crystal & system & method & remark & chemical shift of the O K absorption edge onset vs. the same atom with the defect absent [eV] & centre-of-gravity shift of the O K-edge absorption spectrum with respect to the same atom in the defect-free cell [eV] \\
\hline
amorphous gallium zinc oxide with an atomic Ga:Zn ratio of 1:1 & O atom (neighbours Ga at 1.86 Å (which has 5 O), Zn at 1.93 Å (4 O), Zn at 1.95 Å (5 O); 3.22 Å from the defect) at an O vacancy (charge +2; the missing O was bonded to 1 Ga and 3 Zn; nearest metals Ga at 2.5 Å, Zn at 2.6 Å, Zn at 2.7 Å, Zn at 2.8 Å and Ga at 3.6 Å) & LAK with a full core hole on r2SCAN geometries & such values missed their lab check; a learned potential made the glass; includes a lasting rearrangement of the glass & -0.97 & -0.07 \\
non-crystalline InGaZnO4 formed by cooling at 3 kelvin per picosecond & O atom (neighbours Ga at 1.85 Å (which has 4 O), Ga at 1.90 Å (3 O), In at 2.16 Å (5 O); 2.93 Å from the defect) at an O vacancy (charge 0; the missing O was bonded to 1 In, 1 Ga and 1 Zn; nearest metals Ga at 1.6 Å, Zn at 1.6 Å, In at 1.9 Å, Ga at 3.5 Å and Ga at 3.6 Å) & r2SCAN with half a core hole & such values missed their lab check; a learned potential made the glass & -0.59 & 0.01 \\
amorphous mixed oxide of indium, gallium and zinc in the atomic proportions 10:1:1 & O atom (of a hydroxyl; neighbours Zn at 1.99 Å (which has 5 O), In at 2.25 Å (6 O), In at 2.33 Å (5 O); H at 0.988 Å; 0.99 Å from the defect) at interstitial H (charge +1; as a hydroxyl; nearest metals Zn at 2.5 Å, In at 2.8 Å, In at 2.9 Å, In at 2.9 Å and In at 3.0 Å) & r2SCAN with half a core hole & such values missed their lab check; a learned potential made the glass & 2.24 & 1.66 \\
amorphous mixed oxide of indium, gallium and zinc in the atomic proportions 1:3:6 & O atom (neighbours Ga at 1.85 Å (which has 4 O), Zn at 1.97 Å (3 O), Zn at 2.04 Å (5 O), Zn at 2.21 Å (4 O); 2.92 Å from the defect) at an O vacancy (charge 0; the missing O was bonded to 1 Ga and 3 Zn; nearest metals Ga at 1.6 Å, Zn at 1.6 Å, Zn at 2.1 Å, Zn at 2.4 Å and Ga at 3.4 Å) & LAK with a full core hole on r2SCAN geometries & such values missed their lab check; a learned potential made the glass & -0.08 & 0.20 \\
amorphous In-Ga-Zn oxide (In:Ga:Zn = 1:3:2) & O atom (of a hydroxyl; neighbours Zn at 2.01 Å (which has 4 O), In at 2.21 Å (5 O), Zn at 2.23 Å (4 O); H at 0.971 Å; 0.97 Å from the defect) at interstitial H (charge +1; as a hydroxyl; nearest metals Zn at 2.4 Å, In at 2.5 Å, Zn at 2.6 Å, Ga at 2.8 Å and Zn at 3.5 Å) & r2SCAN with a full core hole & such values missed their lab check; a learned potential made the glass & 2.26 & 0.76 \\
amorphous indium zinc oxide with an atomic In:Zn ratio of 1:2 & O atom (neighbours Zn at 1.88 Å (which has 3 O), In at 2.16 Å (5 O), In at 2.23 Å (6 O), In at 2.51 Å (6 O); 2.62 Å from the defect) at an O vacancy (charge +2; the missing O was bonded to 2 In and 2 Zn; nearest metals In at 2.2 Å, Zn at 2.3 Å, Zn at 2.4 Å, In at 2.6 Å and Zn at 3.4 Å) & r2SCAN with half a core hole & such values missed their lab check; a learned potential made the glass; includes a lasting rearrangement of the glass & -0.34 & -0.34 \\
amorphous gallium zinc oxide with an atomic Ga:Zn ratio of 1:2 & O atom (neighbours Ga at 1.78 Å (which has 3 O), Zn at 1.94 Å (4 O), Zn at 2.05 Å (4 O); 2.56 Å from the defect) at an O vacancy (charge +2; the missing O was bonded to 1 Ga and 2 Zn; nearest metals Zn at 2.1 Å, Zn at 2.1 Å, Ga at 2.5 Å, Zn at 2.9 Å and Zn at 3.3 Å) & r2SCAN with a full core hole & such values missed their lab check; a learned potential made the glass; includes a lasting rearrangement of the glass & -0.75 & -0.33 \\
amorphous indium gallium oxide with an atomic In:Ga ratio of 1:5 & O atom (neighbours Ga at 1.82 Å (which has 4 O), Ga at 1.86 Å (5 O), Ga at 2.10 Å (5 O); 2.21 Å from the defect) at an O vacancy (charge +2; the missing O was bonded to 3 Ga; nearest metals Ga at 2.0 Å, Ga at 2.0 Å, Ga at 2.3 Å, Ga at 2.8 Å and Ga at 3.0 Å) & LAK with a full core hole on r2SCAN geometries & such values missed their lab check; a learned potential made the glass & -0.95 & -0.60 \\
amorphous indium gallium oxide with an atomic In:Ga ratio of 2:1 & O atom (of a hydroxyl; neighbours In at 2.13 Å (which has 6 O), In at 2.29 Å (6 O), In at 2.31 Å (5 O); H at 0.989 Å; 0.99 Å from the defect) at interstitial H (charge +1; as a hydroxyl; nearest metals In at 2.3 Å, In at 2.6 Å, In at 2.7 Å, In at 2.7 Å and Ga at 3.0 Å) & r2SCAN with a full core hole & such values missed their lab check; a learned potential made the glass & 1.49 & 0.82 \\
amorphous indium gallium oxide with an atomic In:Ga ratio of 1:1 & O atom (neighbours Ga at 1.96 Å (which has 4 O), Ga at 2.00 Å (4 O), In at 2.15 Å (5 O), In at 2.23 Å (6 O); 2.98 Å from the defect) at an O vacancy (charge +2; the missing O was bonded to 1 In and 2 Ga; nearest metals In at 2.2 Å, Ga at 2.4 Å, Ga at 2.8 Å, In at 2.9 Å and In at 3.4 Å) & r2SCAN with half a core hole & such values missed their lab check; a learned potential made the glass; includes a lasting rearrangement of the glass & 0.46 & 0.10 \\
amorphous Ga2O3 & O atom (of a hydroxyl; neighbours Ga at 1.88 Å (which has 4 O), Ga at 1.96 Å (6 O); H at 0.978 Å; 0.98 Å from the defect) at interstitial H (charge +1; as a hydroxyl; nearest metals Ga at 2.4 Å, Ga at 2.5 Å, Ga at 2.5 Å, Ga at 2.6 Å and Ga at 3.0 Å) & r2SCAN with half a core hole & such values missed their lab check; a learned potential made the glass & 2.29 & 1.32 \\
amorphous mixed oxide of indium, gallium and zinc in the atomic proportions 1:2:1 & O atom (of a hydroxyl; neighbours Ga at 1.93 Å (which has 5 O), Ga at 1.93 Å (4 O); H at 0.970 Å; 0.97 Å from the defect) at interstitial H (charge +1; as a hydroxyl; nearest metals Ga at 2.5 Å, Ga at 2.5 Å, Zn at 2.9 Å, In at 3.0 Å and In at 4.0 Å) & r2SCAN with a full core hole & such values missed their lab check; a learned potential made the glass; includes a lasting rearrangement of the glass & 1.85 & 0.84 \\